Computed values

Compound & Space group & Case & Functional & Result & lab value \\
\hline
MgCdZn4Te6 & #156 & - & PET-OMAD-S (machine-learned potential) & single-crystal elastic constant C44 15.63 GPa; ν_VRH 0.315; polycrystalline longitudinal elastic wave velocity vl 3.568 km s⁻¹; aggregate shear-wave velocity VS 1.854 km s⁻¹; θD^el 199.1 K & - \\
VMo3 & #225 & at 5 gigapascals & DFT-r2SCAN & single-crystal elastic constant C44 91.21 GPa; ν_VRH 0.318; polycrystalline longitudinal elastic wave velocity vl 6.702 km s⁻¹; aggregate shear-wave velocity VS 3.463 km s⁻¹; θD^el 471.1 K & - \\
CaBi2SnO6 & #146 & - & SevenNet-l3i5 (machine-learned potential) & single-crystal elastic constant C44 33.29 GPa; ν_VRH 0.335; polycrystalline longitudinal elastic wave velocity vl 4.023 km s⁻¹; aggregate shear-wave velocity VS 2.006 km s⁻¹; θD^el 269.9 K & - \\
CaSn2S3 & I4/mmm & - & PET-OMAD-S (machine-learned potential) & single-crystal elastic constant C44 10.34 GPa; ν_VRH 0.311; polycrystalline longitudinal elastic wave velocity vl 4.561 km s⁻¹; aggregate shear-wave velocity VS 2.387 km s⁻¹; θD^el 278.0 K & - \\
Hf3RhFe2Al3 & P-62m & - & MACE-MPA-0 (machine-learned potential) & single-crystal elastic constant C44 90.14 GPa; ν_VRH 0.317; polycrystalline longitudinal elastic wave velocity vl 4.591 km s⁻¹; aggregate shear-wave velocity VS 2.377 km s⁻¹; θD^el 314.4 K & - \\
PbSi8C & #160 & - & PET-MAD-S 1.6 (machine-learned potential) & single-crystal elastic constant C44 36.75 GPa; ν_VRH 0.297; polycrystalline longitudinal elastic wave velocity vl 5.958 km s⁻¹; aggregate shear-wave velocity VS 3.201 km s⁻¹; θD^el 393.9 K & - \\
Sr3Mg2Ag2Bi4 & P-3m1 & - & DFT-PBEsol & single-crystal elastic constant C44 23.81 GPa; ν_VRH 0.251; polycrystalline longitudinal elastic wave velocity vl 3.229 km s⁻¹; aggregate shear-wave velocity VS 1.862 km s⁻¹; θD^el 197.7 K & - \\
BaZrPI & R3m & - & MACE-MPA-0 (machine-learned potential) & single-crystal elastic constant C44 20.67 GPa; ν_VRH 0.271; polycrystalline longitudinal elastic wave velocity vl 3.296 km s⁻¹; aggregate shear-wave velocity VS 1.847 km s⁻¹; θD^el 197.8 K & - \\
CoCuAs & #216 & - & DFT-r2SCAN & single-crystal elastic constant C44 45.46 GPa; ν_VRH 0.402; polycrystalline longitudinal elastic wave velocity vl 4.930 km s⁻¹; aggregate shear-wave velocity VS 1.999 km s⁻¹; θD^el 281.2 K & - \\
Na2AlBO4 & #82 & - & SevenNet-l3i5 (machine-learned potential) & single-crystal elastic constant C44 78.89 GPa; ν_VRH 0.266; polycrystalline longitudinal elastic wave velocity vl 7.786 km s⁻¹; aggregate shear-wave velocity VS 4.395 km s⁻¹; θD^el 661.6 K & - \\
V4C2InSn & #187 & - & MACE-MPA-0 (machine-learned potential) & single-crystal elastic constant C44 49.95 GPa; ν_VRH 0.288; polycrystalline longitudinal elastic wave velocity vl 5.655 km s⁻¹; aggregate shear-wave velocity VS 3.084 km s⁻¹; θD^el 429.2 K & - \\
TaRuNi4 & #216 & - & DFT-r2SCAN & single-crystal elastic constant C44 133.6 GPa; largest on-site spin moment 0.618 μ_B; ν_VRH 0.282; polycrystalline longitudinal elastic wave velocity vl 5.965 km s⁻¹; aggregate shear-wave velocity VS 3.288 km s⁻¹; θD^el 477.1 K & - \\
WTaCo8Al2 & #156 & - & EAM (force field) & single-crystal elastic constant C44 41.53 GPa; ν_VRH 0.343; polycrystalline longitudinal elastic wave velocity vl 4.967 km s⁻¹; aggregate shear-wave velocity VS 2.429 km s⁻¹; θD^el 344.0 K & - \\
Cd3HgZn3S7 & #160 & - & PET-OMat-S (machine-learned potential) & single-crystal elastic constant C44 19.58 GPa; ν_VRH 0.329; polycrystalline longitudinal elastic wave velocity vl 4.247 km s⁻¹; aggregate shear-wave velocity VS 2.145 km s⁻¹; θD^el 249.4 K & - \\
RuRhNi3Al5 & #99 & - & PET-OMat-S (machine-learned potential) & single-crystal elastic constant C44 109.2 GPa; ν_VRH 0.282; polycrystalline longitudinal elastic wave velocity vl 6.511 km s⁻¹; aggregate shear-wave velocity VS 3.588 km s⁻¹; θD^el 510.6 K & - \\
Fe5Al2 & #166 & - & SevenNet-0 (machine-learned potential) & single-crystal elastic constant C44 49.33 GPa; ν_VRH 0.334; polycrystalline longitudinal elastic wave velocity vl 5.655 km s⁻¹; aggregate shear-wave velocity VS 2.825 km s⁻¹; θD^el 412.5 K & - \\
OsCoSn4 & #97 & - & PET-OMat-S (machine-learned potential) & single-crystal elastic constant C44 42.09 GPa; ν_VRH 0.308; polycrystalline longitudinal elastic wave velocity vl 4.257 km s⁻¹; aggregate shear-wave velocity VS 2.241 km s⁻¹; θD^el 277.2 K & - \\
La6ZnCuAl6Si4 & #189 & - & PET-MAD-S 1.6 (machine-learned potential) & single-crystal elastic constant C44 51.55 GPa; ν_VRH 0.343 & - \\
Ir2AgCu4 & R3m & - & SevenNet-0 (machine-learned potential) & single-crystal elastic constant C44 28.24 GPa; ν_VRH 0.381; polycrystalline longitudinal elastic wave velocity vl 4.045 km s⁻¹; aggregate shear-wave velocity VS 1.775 km s⁻¹; θD^el 249.1 K & - \\
HfHgS2 & #166 & - & PET-OMAD-S (machine-learned potential) & single-crystal elastic constant C44 4.63 GPa; ν_VRH 0.237 & - \\
EuPd2Si2 & #129 & - & MACE-MPA-0 (machine-learned potential) & single-crystal elastic constant C44 45.02 GPa; ν_VRH 0.352; polycrystalline longitudinal elastic wave velocity vl 4.321 km s⁻¹; aggregate shear-wave velocity VS 2.063 km s⁻¹; θD^el 262.2 K & EuPd2Si2 (I4/mmm): Debye temperature = 215 K (Mössbauer derived; crystalline, high temperature region, 151Eu Mössbauer) \\
La5As4Sb & #139 & - & PET-OMat-S (machine-learned potential) & single-crystal elastic constant C44 22.74 GPa; ν_VRH 0.269; polycrystalline longitudinal elastic wave velocity vl 4.203 km s⁻¹; aggregate shear-wave velocity VS 2.364 km s⁻¹; θD^el 249.7 K & - \\
TeO3 & #167 & - & SG4 & single-crystal elastic constant C44 164.9 GPa; ν_VRH 0.113; polycrystalline longitudinal elastic wave velocity vl 6.104 km s⁻¹; aggregate shear-wave velocity VS 4.032 km s⁻¹; θD^el 578.8 K & - \\
NbRu2Zn & Fm-3m & - & vdW-DF-cx & single-crystal elastic constant C44 121.1 GPa; ν_VRH 0.335; polycrystalline longitudinal elastic wave velocity vl 5.885 km s⁻¹; aggregate shear-wave velocity VS 2.929 km s⁻¹; θD^el 402.0 K & - \\
CaNiN & P4/mmm & - & MACE-MPA-0 (machine-learned potential) & single-crystal elastic constant C44 21.37 GPa; ν_VRH 0.282; polycrystalline longitudinal elastic wave velocity vl 6.129 km s⁻¹; aggregate shear-wave velocity VS 3.380 km s⁻¹; θD^el 455.6 K & - \\
CoPd2Cu4 & #160 & - & MACE-MPA-0 (machine-learned potential) & single-crystal elastic constant C44 50.85 GPa; ν_VRH 0.328; polycrystalline longitudinal elastic wave velocity vl 4.853 km s⁻¹; aggregate shear-wave velocity VS 2.457 km s⁻¹; θD^el 348.1 K & - \\
Ba2CoAgN & #123 & - & MACE-MPA-0 (machine-learned potential) & single-crystal elastic constant C44 10.57 GPa; ν_VRH 0.321; polycrystalline longitudinal elastic wave velocity vl 3.279 km s⁻¹; aggregate shear-wave velocity VS 1.685 km s⁻¹; θD^el 192.4 K & - \\
InGa3N4 & #160 & - & PET-OMAD-S (machine-learned potential) & single-crystal elastic constant C44 67.52 GPa; ν_VRH 0.286; Vickers hardness predicted by an empirical model 12.25 GPa; polycrystalline longitudinal elastic wave velocity vl 6.516 km s⁻¹; aggregate shear-wave velocity VS 3.568 km s⁻¹; θD^el 512.0 K & - \\
BaSrCd2 & #160 & - & MACE-MPA-0 (machine-learned potential) & single-crystal elastic constant C44 8.93 GPa; ν_VRH 0.264; polycrystalline longitudinal elastic wave velocity vl 2.449 km s⁻¹; aggregate shear-wave velocity VS 1.386 km s⁻¹; θD^el 131.0 K & - \\
GaAl3P3As & #160 & with the lattice vectors of GaAl3P3Sb & GFN1-xTB (tight binding) & single-crystal elastic constant C44 27.70 GPa; ν_VRH 0.263; polycrystalline longitudinal elastic wave velocity vl 5.781 km s⁻¹; aggregate shear-wave velocity VS 3.280 km s⁻¹; θD^el 384.7 K & - \\
RbAlSbH & #186 & - & PET-OMAD-S (machine-learned potential) & single-crystal elastic constant C44 16.32 GPa; ν_VRH 0.232; polycrystalline longitudinal elastic wave velocity vl 3.679 km s⁻¹; aggregate shear-wave velocity VS 2.173 km s⁻¹; θD^el 240.0 K & - \\
Cd5CuO6 & P31m & - & SevenNet-l3i5 (machine-learned potential) & single-crystal elastic constant C44 17.02 GPa; ν_VRH 0.421; polycrystalline longitudinal elastic wave velocity vl 4.369 km s⁻¹; aggregate shear-wave velocity VS 1.616 km s⁻¹; θD^el 215.9 K & - \\